First-principles data

When an ordered alloy with P substituting for 1 of 16 Ge atoms in germanium (Fd-3m, no. 227) (cell formula Ge15P, SG F-43m, charge 0, shear plane (111), shear direction [11-2], other σij = 0) is calculated with RPBE, the true shear stress (at 21% shear strain) is 3.94 GPa, the true shear stress (at 24.5% shear strain) is 4.18 GPa, the true shear stress (at 28% shear strain) is 4.28 GPa, the true shear stress (at 29.8% shear strain) is 4.30 GPa, the true shear stress (at 30.6% shear strain) is 4.30 GPa and the true shear stress (at 31.5% shear strain) is 4.26 GPa. When a Zn atom (bonded to 4 O; 2.62 Å from the defect) at interstitial H (charge +1; as a hydroxyl; nearest metals Zn at 2.5 Å, Zn at 2.6 Å, Zn at 2.6 Å, In at 2.6 Å and In at 2.8 Å) in amorphous In-Zn-O with In:Zn = 1:1 is calculated with HSE06 on r2SCAN geometries (remark: such values missed their lab check; a learned potential made the glass), the quadrupole coupling C_Q of ⁶⁷Zn is 25.5 MHz. We ran r2SCAN on Cu_i near the SiO2/Si3N4 interface (0.5 Å into the amorphous SiO2 from interface 2, bonded to 2 N + 2 O at charge +2, bonded to 1 N + 1 O + 2 Si at charge -1) (remark: one site in one model; a metastable level in HSE06; its depth differs with its charge; the same calculation in HSE06 missed its lab check) and found that its transition level above valence band of amorphous Si3N4 (+1/0) is 2.35 eV. We ran RPBE + Boltzmann transport on B4Ta3 (Immm, no. 71) (remark: the same calculation in r2SCAN missed its lab check) and found that its phonon-limited resistivity at 295 K (along a) is 8.33 μΩ cm, its phonon-limited resistivity at 295 K (along b) is 10.9 μΩ cm, its phonon-limited resistivity at 295 K (along c) is 12.1 μΩ cm and its phonon-limited resistivity at 295 K (averaged over directions) is 10.2 μΩ cm. When a Ga atom (bonded to 4 O at 1.84 to 1.91 Å) (the lower in coupling of 2 such) in amorphous In-Ga-O with In:Ga = 1:5 (quenched sample no. 8, free of defects) is calculated with r2SCAN with semicore states (remark: such values missed their lab check; a learned potential made the glass), the quadrupole coupling C_Q of ⁷¹Ga is -19.7 MHz. We ran BEEF-vdW on rescaled rev-vdW-DF2 geometries on Sc_Ta in ε-TaN(10-11) (N termination, site depth 3.3 Å) (remark: the same calculation in rev-vdW-DF2 missed its lab check on pure metals) and found that its substitution energy (Sc taken from solid Sc, Ta returned to solid Ta) is -0.47 eV. We ran HSE06 (partly with r2SCAN force constants) + T-matrix on the O vacancy in α-alumina (R-3c, no. 167) (q = +2) (remark: not checked against measurements; the defect's scattering is probably a little low; a charged defect's resonance can depend on the cell's size; a lower structure may have been missed; this charge state may not be the stable one) and found that its lowest resonant phonon-scattering frequency (sharp or broad, from the scattering phase shifts) is 8.8 THz. When H–I bond scission in HI* to give H* and I* on Si-terminated tetragonal WSi2(112) in the presence of 14.5 preadsorbed O per nm² (slab cell with a surface area of 1.24 nm²) is calculated with harmonic transition-state theory on r2SCAN+rVV10//rev-vdW-DF2 (remark: the same calculation in rev-vdW-DF2 missed its lab check on clean surfaces' barriers; the surface itself rearranges; the layer has a lower arrangement that the search missed; the barrier may be too high, as the path starts above the reactants' lowest state; the layer rearranges into a higher form than its reference, and a lower one may exist; may include a further rebuilding of the surface), the log10 of the forward rate constant in s⁻¹ (200 °C) is -9.0, the log10 of the forward rate constant in s⁻¹ (300 °C) is -5.2 and the log10 of the forward rate constant in s⁻¹ (400 °C) is -2.6. When a surface Rh atom (bonded to 9 Rh, and to C of the adsorbate; 0.1 Å above the adsorbate-free surface's top heavy atom; one of 5 alike) beside intact adsorbed dicobalt hexacarbonyl tert-butylacetylene on bare Rh(111) (coverage 1.01 per nm²) is calculated with r2SCAN on r2SCAN+rVV10 geometries (remark: partly dissociated, with a bond stretched by over 18%; at best metastable, as a reacted form is lower), the Bader charge of Rh (ground state) is 0.03 e, the Bader charge of Rh (with the core hole, counting its charge) is -0.08 e and the range of the initial-state Rh 3d5/2 shifts over the like atoms (highest less lowest) is 0.07 eV. We ran r2SCAN on an In atom (with a share of the trapped electrons; neighbours O at 2.10, 2.15 and 2.34 Å; nearest metal In at 2.91 Å; 3.73 Å from the defect) at interstitial H (charge -1; as a hydroxyl; nearest metals Zn at 2.4 Å, In at 2.5 Å, Zn at 2.6 Å, In at 2.7 Å and Zn at 2.7 Å) in amorphous In-Zn-O with In:Zn = 1:2 (remark: a learned potential made the glass; it may ionize in a larger cell; metals trap two of the electrons, and in HSE06 such forms are almost never as stable as charge +1) and found that its gain of s electrons in the atom's sphere (relative to the same atom without the defect) is 0.21. We ran optB88-vdW//rev-vdW-DF2 on Ru(Me-amd)2(CO)2 adsorbed on Ru(0001) precovered with 5.0 H per nm² (1.59 nm² cell, Me-amd: N,N'-dimethylacetamidinate) (remark: the same calculation in rev-vdW-DF2 missed its lab check on clean surfaces; the search may have missed a lower arrangement of the layer) and found that its adsorption energy (negative if bound) is -4.43 eV and its change in adsorption energy from the clean surface (positive if weaker) is 0.18 eV. We ran r2SCAN+rVV10 on a free-standing (110) film of 6 cation layers cut from rutile (P42/mnm) GeO2 (2×1 cell, bare, doped with 2 La for Ge and 1 O vacancy per 36 Å² cell, dopants in the second cation layer) (remark: not checked against measurements) and found that its mean effective coordination number of La is 7.35, its mean bond length of La is 2.513 Å, its mean Bader charge of La is 2.26 e, its shortest distance from La to La is 3.93 Å, its shortest distance from La to O vacancy is 0.98 Å and its mean change in the bond vectors far from the dopants is 0.01 Å. When the reaction AlCl3* → AlCl2* + Cl* on Al-terminated θ-CuAl2(001) precovered with 2.2 dmap per nm² (1.83 nm² cell, dmap: 1-dimethylamino-2-propoxide) is calculated with optB88-vdW//rev-vdW-DF2 (remark: the same calculation in rev-vdW-DF2 missed its lab check on clean surfaces' barriers; the layer rearranges into a higher form than its reference, and a lower one may exist), the energy of the transition state relative to the gas-phase reactant is -1.61 eV. We ran r2SCAN on o-Hf0.5Zr0.5O2 (Pca2₁, polar) with 1.56% of O sites vacant and uncompensated (ε = 0% (biaxial), (001) film, Hf16Zr16O63 SQS supercell, uniform P reversal, spacer and polar layers trading places) (remark: the same calculation in r2SCAN+rVV10 missed its lab check; real films switch at far lower fields) and found that its intrinsic coercive field from the path's steepest slope (forward) is 14.2 MV/cm and its intrinsic coercive field from the path's steepest slope (backward) is 11.7 MV/cm. When an Al atom (bonded to 4 O at 1.76 to 2.19 Å and 1 S at 2.16 Å; bonded to the added S; 3.1 Å into the amorphous Al2O3 from the interface) at an O vacancy with added S (charge 0; 5.3 Å into the amorphous Al2O3 from the interface) in a stack of bilayer of a-Al2O3 on top of a-InGaZnO4 is calculated with PBEsol ΔSCF on HSE06 geometries (remark: atoms' shifts narrowly missed their lab check; one small model of the interface; the frozen core made Al's shifts 12% off in test molecules), the core-level Al 2p binding-energy shift (relative to the same atom without the defect) is -0.30 eV, the initial-state part of the Al 2p shift (relative to the same atom without the defect) is -0.01 eV and the final-state (screening) part of the Al 2p shift (relative to the same atom without the defect) is -0.29 eV. When an ordered monolayer of the silanetriol C6H8O3Si (O-H* + R-Si(OH)3 → O-Si(OH)2R* + H2O, R = phenyl) on α-quartz SiO2(10-10) with 7.6 vicinal silanols per nm² (2-molecule cell, 3.82 molecules/nm²) is calculated with BEEF-vdW on rev-vdW-DF2 geometries (remark: not checked against measurements; the silanes aren't cross-linked), the reaction energy per molecule (from the uncoated surface and the gas, negative if favourable) is -0.38 eV. When Si on Hf's site next to Si on Hf's site in HfSiO4 (I41/amd) (charge +1, spin 1/2, about C1 symmetry, nucleus: Si with 4 O at 1.60 to 1.71 Å, part of the defect, 7.07 Å from the atom with the most spin) is calculated with PBEsol on HSE06 geometries, the net spin on the atom (in its Voronoi cell) is 0.000 electrons. We ran HSE06 on the Mg_Si defect in alpha-silicon nitride (Wyckoff position 6c, coordinated by 4 N at an average distance of 1.73 Å) (remark: the host's gap may be too narrow) and found that its transition level above valence band (0/-1) is 0.71 eV and its transition level below conduction band (0/-1) is 5.42 eV. When the decomposition of surface-bound CH2CCHCCH to surface-bound CHCCHCCH and hydrogen adatom on Ir(100) is calculated with rev-vdW-DF2, the C-H distance in the transition state (breaking bond) is 1.49 Å, the magnitude of the transition state's imaginary frequency (rigid slab) is 882 cm-1, the net Bader charge on the adsorbate in the transition state is -0.69 e and the zero-point correction to the forward barrier is -0.16 eV. We ran DD-RSH-CAM on the Pt_Mg defect in ordered Mg0.125Zn0.875Se (F-43m, no. 216) (ordered alloy) and found that its distance from the Pt atom to its nearest neighbour, Se (charge +1) is 2.46 Å, its displacement of the Pt atom from the lattice site (charge +1) is 0.02 Å, its distance from the Pt atom to its nearest neighbour, Se (charge 0) is 2.48 Å, its displacement of the Pt atom from the lattice site (charge 0) is 0.22 Å, its distance from the Pt atom to its nearest neighbour, Se (charge -1) is 2.51 Å and its displacement of the Pt atom from the lattice site (charge -1) is 0.13 Å. When the first transition state in the aqueous oxidation of the Si-H bond of Si(OSiH3)(SiH3)2-H (a cluster model of silicon's native oxide) by H2O2 with NH3 (3 further explicit waters, etchant at 1 mol/L, its parts already together, multistep oxidation; at this point: Si-O forms and H transfer) is calculated with ωB97M-V/SMD//B3LYP-D4, the Si-H Wiberg bond order (bond to the leaving group) is 0.92, the intrinsic atomic orbital charge on the central Si is 0.67 e, the intrinsic atomic orbital charge on the leaving H is -0.14 e and the Si-O Wiberg bond order (forming bond) is 0.11. We ran collision-limit rate theory on ωB97M-V//ωB97X-D3(BJ) on the gas-phase protolysis Cu(acac)2 + (CH3)3CNH2 → Cu((CH3)3CNH)(acac) + Hacac (Hacac: acetylacetone (enol), acac: acetylacetonate) (remark: this method missed its lab check on rates; no saddle was found, and the real rate may be far lower) and found that its log10 of an upper bound on the reaction probability per collision (100 °C, high-pressure limit) is -12.3, its log10 of an upper bound on the reaction probability per collision (200 °C, high-pressure limit) is -9.5, its log10 of an upper bound on the reaction probability per collision (300 °C, high-pressure limit) is -7.6 and its log10 of an upper bound on the reaction probability per collision (400 °C, high-pressure limit) is -6.4. When the Fe_i defect in magnesium oxide (Fm-3m, no. 225) (charge state +3, 5 unpaired electrons) is calculated with r2SCAN, the distance from Fe to O (the 4 nearest O) is 1.82 Å, the stretching force constant between Fe and O (the 4 nearest O) is 18.0 eV/Å², the distance from Fe to Mg (the 4 nearest Mg) is 2.33 Å and the stretching force constant between Fe and Mg (the 4 nearest Mg) is 8.7 eV/Å². When the (Li_Ga + Si_Ga) complex in monoclinic gallium oxide (charge +1, spin 1, on the Ga site with 4 O at a mean 1.84 Å and the Ga site with 4 O at a mean 1.84 Å, about C1 symmetry, nucleus: O with 2 Ga at 1.90 to 2.01 Å and 1 Li at 1.95 Å, 2.95 Å from the atom with the most spin) is calculated with HSE06, the principal ¹⁷O hyperfine value (smallest in size) is 33.0 MHz, the principal ¹⁷O hyperfine value (middle in size) is 33.6 MHz, the principal ¹⁷O hyperfine value (largest in size) is -157 MHz and the core-polarization part of the isotropic ¹⁷O hyperfine coupling is 54.3 MHz.